[DFT-LDA] CoC2N2S2 [C2/m, No. 12], neutral C_Co, 28-atom supercell (remark: doubtful): net μ_spin per cell = 3 Bohr magnetons, highest spin magnetic moment among all atomic sites = 0.973 Bohr magnetons
[DFT (PBEsol)] gallium phosphide (GaP) [R-3m, No. 166], neutral Ga_P, 28-atom simulation cell, +0.75% equibiaxial strain parallel to (0001) (remark: doubtful): net μ_spin per cell = 0.122 Bohr magnetons, highest spin magnetic moment among all atomic sites = 0.008 Bohr magnetons
[DFT (PBEsol)] Al2SbAs [P-4m2], Hg substituting for Al, 5% Hg (remark: doubtful): net μ_spin per cell = 0.492 Bohr magnetons, highest spin magnetic moment among all atomic sites = 0.051 Bohr magnetons
[DFT (PBE)] GaAlS3 [P-1], neutral Al-on-S antisite (next to 1 Al and 3 Ga), 30-atom cell (remark: doubtful): net μ_spin per cell = 0.333 Bohr magnetons, highest spin magnetic moment among all atomic sites = 0.056 Bohr magnetons
[DFT (r2SCAN)] HfO2 [P42/nmc], Nb substituting for Hf, 1 in 8: net μ_spin per cell = 0.999 Bohr magnetons, highest spin magnetic moment among all atomic sites = 0.771 Bohr magnetons
[DFT (r2SCAN)] indium aluminum arsenide (In4AlAs5) [Cm, No. 8], neutral V_In (site 2 of 4), 30-atom supercell (remark: doubtful: the moment doesn't fit the electron count, so bands are partly filled on this k-mesh): net μ_spin per cell = 0.671 Bohr magnetons, highest spin magnetic moment among all atomic sites = 0.113 Bohr magnetons
[DFT (PBE)] CaV2O6 [C2/m], neutral O vacancy (site 1 of 3), 27-atom cell: net μ_spin per cell = 2 Bohr magnetons
[WC] Hf5SiN8 [F-43m, No. 216], Al_Hf (6-fold site), Al doping level: 10% (remark: doubtful: the moment doesn't fit the electron count, so bands are partly filled on this k-mesh): net μ_spin per cell = 0.596 Bohr magnetons, highest spin magnetic moment among all atomic sites = 0.088 Bohr magnetons